Computed values

* trigonal Rb2Pt(OH)6 (P-3): r2SCAN+rVV10 average Bader volume of Rb 24.6 Å3, average Bader volume of Pt 12.6 Å3, average Bader volume of O 15.1 Å3, average Bader volume of H 1.9 Å3
* triclinic CuZnW2O8 (P1): r²SCAN Cu spin moment magnitude (with SOC) 0.69 μ_B
* monoclinic Ba2AgNi3F12 (C2/m): r2SCAN+U average Ag Bader charge 1.23 e, average Ba Bader charge 1.75 e, average Ni Bader charge 1.49 e, average F Bader charge -0.77 e
* tetragonal Cs2SnBr2Cl2 (I4/mmm): r2SCAN+rVV10 average Cs Bader charge 0.87 e, average Sn Bader charge 1.27 e, average Br Bader charge -0.76 e, average Cl Bader charge -0.75 e
* trigonal Cs3PbCd2Br9 (P-3m1): r2SCAN+rVV10 energy spacing of the two uppermost valence bands 0.86 eV
* cubic K2NpTaO6 (Fm-3m): r2SCAN+U energy above hull (E_hull) 35 meV/atom, mass per unit volume 6.93 g/cc
* orthorhombic NaPbCl3 (Cmcm): r2SCAN+rVV10 electron effective mass me* along the a direction 0.40 mₑ, effective electron mass in the c direction 0.42 mₑ, me* along b 3.5 mₑ
* tetragonal Zr4AlGe7 (I-4m2): r²SCAN 4d-projected electron count per Zr site in the occupied bands 3.3, occupied Zr 4d band centre relative to EF -2.54 eV, 3p-projected electron count per Al site in the occupied bands 2.0, occupied Al 3p band centre relative to EF -3.87 eV, 4s-projected electron count per Ge site in the occupied bands 1.3, occupied Ge 4s band centre relative to EF -8.89 eV